First-principles data

Compound	Space group	Method	Result
F6InLu	R-3	r²SCAN+rVV10	E_form -3.58 eV/atom
BKO4Si	I-4	DFT-r2SCAN	stabilisation energy of the self-trapped hole relative to the delocalised hole 0.75 eV; separation between the STH level and the top of the valence band 1.90 eV
Pd2PtSc3Sm3	P-62m	a learned potential, on a structure that the potential relaxed and DFT didn't	volume after relaxation with a machine-learning interatomic potential instead of DFT 22.97 Å³ per atom; MLFF formation energy E_form of the MLFF-optimised structure without DFT re-optimisation -0.710 eV/atom; ML-potential decomposition energy (negative if stable, structure relaxed by the potential and not by DFT) 31 meV/atom
CuAlO2 (dopant: Mg, doping density: 10^20/cm³, growth: 1100 °C at anion share 0.75 and Cu share 1)	-	VASP (PBEsol)	log10 of the compensating charge concentration in cm⁻³ 15.95; supersaturation in energy terms -0.957 eV